Calculated properties

* V3Mo2Ru (Cmmm), (0 1 0) facet, 12.8 Å thick film: DFT-PBEsol surface energy γ 3.01 J m-2